First-principles data

At the r2SCAN level, epsilon1-Cu3Ge (+0.8% uniaxial deformation along [010]) shows a largest Ge–ligand distance in the first coordination shell of 2.668 Å and a mean strain normal to the load axis of -0.298 %.